Relaxed structures from a DFT study of Zr on Sc's site next to interstitial H in Sc2O3 (Ia-3)

They can include metastable forms, forms that only their symmetry keeps from distorting, and reference structures, such as a clean host or a free molecule. Many lattices were held, and may come from another functional. Learned potentials proposed many of the starting structures, and made any amorphous part.

A supercell with the defect (1 H, 48 O, 31 Sc and 1 Zr atoms), relaxed in r2SCAN:
81
Lattice="0 9.8337 0 0 0 -9.8337 -9.8337 0 0" pbc="T T T"
Sc -9.801 0.029 -9.783
Sc -2.472 7.033 -9.83
Zr -7.477 2.753 -9.702
O -6.143 1.31 -9.003
O -3.531 3.634 -8.899
O -8.449 6.234 -8.899
O -1.385 8.558 -8.896
O -0.974 1.405 -8.552
O -5.863 8.472 -8.551
O -8.974 3.681 -8.543
O -3.999 6.311 -8.548
O -3.597 0.931 -8.444
O -6.246 3.949 -8.411
O -1.307 5.881 -8.449
O -8.548 8.857 -8.433
H -8.316 1.517 -8.35
Sc -4.862 2.446 -7.729
Sc -0.008 7.387 -7.721
Sc -2.101 0.001 -7.367
Sc -7.077 0.103 -7.449
Sc -2.801 4.92 -7.368
Sc -7.751 4.97 -7.347
Sc -9.729 2.371 -7.068
Sc -4.941 7.4 -7.026
O -1.275 3.972 -6.324
O -6.212 5.864 -6.307
O -3.632 8.896 -6.316
O -8.53 0.855 -6.165
O -5.871 1.411 -6.241
O -3.966 3.527 -6.21
O -8.9 6.313 -6.193
O -0.952 8.434 -6.196
O -1.365 1.287 -5.865
O -8.422 3.606 -5.876
O -3.538 6.206 -5.858
O -6.323 8.555 -5.864
Sc -7.377 2.09 -4.896
Sc -2.439 2.806 -4.943
Sc -4.92 4.91 -4.921
Sc -0.007 4.895 -4.933
Sc -7.372 7.036 -4.913
Sc -2.469 7.718 -4.92
Sc -4.932 9.83 -4.943
Sc -0.015 9.823 -4.884
O -3.525 1.289 -3.997
O -6.304 3.622 -3.959
O -1.39 6.194 -3.989
O -8.448 8.526 -3.958
O -8.899 1.385 -3.598
O -0.942 3.519 -3.635
O -5.86 6.297 -3.626
O -3.99 8.443 -3.64
O -6.201 0.932 -3.532
O -3.63 3.973 -3.531
O -8.547 5.833 -3.511
O -1.302 8.87 -3.51
Sc -4.911 2.447 -2.808
Sc -0.002 7.37 -2.808
Sc -2.804 0.001 -2.476
Sc -7.025 4.904 -2.455
Sc -2.122 4.918 -2.474
Sc -7.719 9.807 -2.474
Sc -0.027 2.456 -2.125
Sc -4.918 7.367 -2.12
O -1.272 0.943 -1.392
O -3.643 5.839 -1.387
O -6.191 8.881 -1.405
O -3.951 1.385 -1.306
O -8.547 3.954 -1.349
O -0.972 6.334 -1.303
O -8.891 8.45 -1.279
O -5.895 3.485 -1.25
O -8.422 1.286 -0.983
O -1.401 3.646 -0.954
O -3.504 8.529 -0.97
O -6.314 6.192 -0.937
Sc -2.451 2.112 -0.01
Sc -4.92 4.916 -0.001
Sc -0.037 4.985 -0.019
Sc -7.37 7.731 0
Sc -4.86 9.802 -0.015

A supercell with the defect (1 H, 48 O, 31 Sc and 1 Zr atoms), relaxed in HSE06:
81
Lattice="0 9.8337 0 0 0 -9.8337 -9.8337 0 0" pbc="T T T"
Sc -9.802 0.028 -9.784
Sc -2.471 7.035 -9.831
Zr -7.475 2.75 -9.703
O -6.144 1.313 -9.002
O -3.535 3.634 -8.896
O -8.45 6.236 -8.894
O -1.384 8.558 -8.891
O -0.976 1.403 -8.552
O -5.866 8.475 -8.551
O -8.964 3.68 -8.547
O -1.307 5.884 -8.451
O -3.997 6.308 -8.548
O -3.596 0.935 -8.446
H -8.319 1.514 -8.356
O -6.249 3.944 -8.415
O -8.549 8.856 -8.436
Sc -4.865 2.446 -7.729
Sc -0.008 7.388 -7.72
Sc -2.102 0.002 -7.367
Sc -7.081 0.102 -7.447
Sc -2.8 4.92 -7.369
Sc -7.75 4.967 -7.348
Sc -9.73 2.373 -7.072
Sc -4.941 7.4 -7.028
O -1.277 3.97 -6.321
O -6.213 5.866 -6.305
O -3.632 8.893 -6.314
O -8.531 0.86 -6.163
O -5.874 1.408 -6.244
O -3.964 3.529 -6.211
O -8.899 6.308 -6.194
O -0.953 8.437 -6.197
O -1.363 1.287 -5.869
O -8.424 3.604 -5.881
O -3.539 6.207 -5.862
O -6.321 8.553 -5.867
Sc -7.377 2.09 -4.898
Sc -2.439 2.805 -4.943
Sc -4.92 4.911 -4.92
Sc -0.007 4.896 -4.931
Sc -7.372 7.036 -4.913
Sc -2.468 7.717 -4.92
Sc -4.932 9.829 -4.943
Sc -0.014 9.824 -4.885
O -3.527 1.29 -3.994
O -6.304 3.621 -3.955
O -1.389 6.195 -3.985
O -8.449 8.524 -3.953
O -8.896 1.383 -3.596
O -0.944 3.521 -3.633
O -5.863 6.295 -3.625
O -3.986 8.445 -3.64
O -6.201 0.934 -3.537
O -3.63 3.97 -3.532
O -8.547 5.835 -3.513
O -1.301 8.868 -3.513
Sc -4.912 2.447 -2.808
Sc -0.002 7.37 -2.806
Sc -2.802 0.001 -2.475
Sc -7.026 4.904 -2.454
Sc -2.122 4.917 -2.472
Sc -7.718 9.809 -2.472
Sc -0.025 2.456 -2.125
Sc -4.919 7.368 -2.121
O -1.271 0.948 -1.389
O -3.642 5.843 -1.385
O -6.192 8.878 -1.402
O -3.948 1.383 -1.308
O -8.545 3.948 -1.346
O -0.971 6.33 -1.301
O -8.888 8.453 -1.279
O -5.899 3.486 -1.248
O -8.421 1.288 -0.982
O -1.397 3.645 -0.955
O -3.506 8.529 -0.971
O -6.312 6.192 -0.94
Sc -2.451 2.113 -0.01
Sc -4.92 4.917 -0.001
Sc -0.034 4.982 -0.017
Sc -7.37 7.731 0.001
Sc -4.863 9.805 -0.015

A supercell with the defect (1 H, 48 O, 31 Sc and 1 Zr atoms), relaxed in PBEsol:
81
Lattice="0 9.8337 0 0 0 -9.8337 -9.8337 0 0" pbc="T T T"
Sc -9.783 0.047 -9.765
Sc -2.469 7.032 -9.829
Zr -7.475 2.758 -9.711
O -6.151 1.31 -8.996
O -3.534 3.634 -8.896
O -8.451 6.23 -8.897
O -1.378 8.562 -8.891
O -5.863 8.474 -8.55
O -0.986 1.406 -8.546
O -8.964 3.672 -8.544
O -1.306 5.882 -8.451
O -3.996 6.309 -8.546
O -3.601 0.932 -8.447
H -8.356 1.477 -8.388
O -6.246 3.946 -8.416
O -8.543 8.846 -8.432
Sc -4.864 2.447 -7.733
Sc -0.009 7.386 -7.726
Sc -7.071 0.102 -7.451
Sc -2.099 0 -7.367
Sc -2.807 4.92 -7.367
Sc -7.754 4.967 -7.347
Sc -9.73 2.369 -7.063
Sc -4.941 7.401 -7.02
O -1.278 3.973 -6.319
O -6.213 5.865 -6.303
O -3.632 8.894 -6.312
O -8.529 0.863 -6.172
O -5.873 1.408 -6.241
O -3.965 3.531 -6.21
O -8.899 6.308 -6.194
O -0.953 8.437 -6.196
O -1.362 1.288 -5.866
O -8.425 3.605 -5.879
O -3.539 6.208 -5.859
O -6.32 8.553 -5.864
Sc -7.376 2.086 -4.897
Sc -2.439 2.812 -4.943
Sc -4.918 4.912 -4.919
Sc -0.007 4.897 -4.932
Sc -7.372 7.029 -4.913
Sc -2.468 7.724 -4.918
Sc -4.932 9.829 -4.942
Sc -0.015 9.824 -4.886
O -3.526 1.291 -3.993
O -6.302 3.622 -3.956
O -1.387 6.196 -3.985
O -8.45 8.525 -3.957
O -8.899 1.382 -3.602
O -0.944 3.523 -3.634
O -5.86 6.296 -3.625
O -3.987 8.447 -3.638
O -6.201 0.934 -3.537
O -3.629 3.973 -3.533
O -8.545 5.836 -3.514
O -1.3 8.87 -3.512
Sc -4.91 2.447 -2.814
Sc 0 7.372 -2.808
Sc -2.805 0.002 -2.473
Sc -7.02 4.906 -2.455
Sc -2.116 4.919 -2.473
Sc -7.724 9.806 -2.476
Sc -0.028 2.455 -2.122
Sc -4.917 7.368 -2.114
O -1.269 0.948 -1.384
O -3.641 5.842 -1.382
O -6.191 8.879 -1.401
O -3.952 1.383 -1.306
O -8.546 3.952 -1.35
O -0.971 6.33 -1.3
O -8.887 8.457 -1.276
O -5.897 3.487 -1.25
O -8.42 1.29 -0.996
O -1.398 3.646 -0.955
O -3.505 8.53 -0.971
O -6.309 6.192 -0.939
Sc -2.453 2.107 -0.011
Sc -4.918 4.918 0
Sc -0.036 4.982 -0.017
Sc -7.37 7.733 -0.001
Sc -4.862 9.802 -0.015

A supercell with the defect (1 H, 48 O, 31 Sc and 1 Zr atoms), relaxed in RPBE:
81
Lattice="0 9.8337 0 0 0 -9.8337 -9.8337 0 0" pbc="T T T"
Sc -9.798 0.032 -9.779
Sc -2.473 7.034 -9.828
Zr -7.479 2.756 -9.702
O -6.148 1.306 -9.009
O -3.524 3.639 -8.902
O -8.44 6.231 -8.901
O -1.393 8.564 -8.898
O -0.974 1.415 -8.553
O -4.004 6.318 -8.551
O -5.858 8.464 -8.555
O -8.981 3.676 -8.545
O -3.599 0.928 -8.437
H -8.323 1.51 -8.355
O -6.244 3.951 -8.403
O -1.303 5.881 -8.441
O -8.55 8.858 -8.424
Sc -4.862 2.447 -7.73
Sc -0.009 7.387 -7.72
Sc -7.075 0.107 -7.453
Sc -2.1 0.001 -7.365
Sc -2.8 4.919 -7.367
Sc -7.751 4.97 -7.347
Sc -9.725 2.368 -7.067
Sc -4.942 7.4 -7.026
O -1.27 3.971 -6.334
O -6.208 5.861 -6.315
O -3.636 8.899 -6.325
O -8.532 0.848 -6.17
O -5.868 1.42 -6.238
O -3.969 3.52 -6.206
O -8.905 6.319 -6.189
O -0.949 8.426 -6.191
O -1.371 1.283 -5.86
O -8.413 3.608 -5.873
O -3.53 6.202 -5.856
O -6.334 8.561 -5.865
Sc -7.376 2.089 -4.895
Sc -2.439 2.806 -4.944
Sc -4.921 4.909 -4.921
Sc -0.006 4.894 -4.933
Sc -7.371 7.036 -4.914
Sc -2.47 7.717 -4.919
Sc -4.933 9.83 -4.945
Sc -0.018 9.824 -4.88
O -3.517 1.286 -4.001
O -6.313 3.625 -3.961
O -1.398 6.189 -3.993
O -8.44 8.527 -3.959
O -8.902 1.392 -3.601
O -0.939 3.511 -3.638
O -5.857 6.305 -3.631
O -3.995 8.436 -3.646
O -6.196 0.928 -3.526
O -3.635 3.976 -3.523
O -8.551 5.828 -3.504
O -1.298 8.87 -3.501
Sc -4.912 2.448 -2.807
Sc 0 7.369 -2.807
Sc -2.803 0.003 -2.477
Sc -7.025 4.904 -2.455
Sc -2.123 4.919 -2.475
Sc -7.718 9.806 -2.474
Sc -0.027 2.457 -2.124
Sc -4.918 7.366 -2.121
O -1.267 0.94 -1.398
O -8.55 3.957 -1.358
O -3.649 5.835 -1.394
O -6.186 8.884 -1.411
O -3.953 1.393 -1.303
O -0.972 6.343 -1.3
O -8.895 8.443 -1.275
O -5.894 3.476 -1.245
O -8.411 1.283 -0.982
O -1.408 3.651 -0.951
O -3.493 8.532 -0.971
O -6.322 6.189 -0.935
Sc -2.451 2.113 -0.011
Sc -4.922 4.916 0
Sc -0.036 4.989 -0.022
Sc -7.369 7.732 -0.001
Sc -4.855 9.798 -0.015
